DFT results

Compound	Symmetry	Method	Result
RhCd8In15Ge8As32	P1	r2SCAN+rVV10	density 5.64 g/cc; E_hull (compound itself excluded from the hull) 44 meV/atom; cohesive energy per atom 3.13 eV atom⁻¹
Y2Cu2Sn	Cmmm	r2SCAN	density 6.63 g/cc; E_hull (compound itself excluded from the hull) 42 meV/atom; cohesive energy per atom 4.36 eV atom⁻¹; total DOS at the Fermi energy 0.71 per eV per atom
NaInSn2	P212121	r2SCAN+rVV10	density 5.28 g/cc; E_hull (compound itself excluded from the hull) 5 meV/atom; cohesive energy per atom 2.89 eV atom⁻¹
In5Bi3	I4/mcm	PBEsol	density 8.93 g/cc; E_hull (compound itself excluded from the hull) 28 meV/atom; total DOS at the Fermi energy 0.51 per eV per atom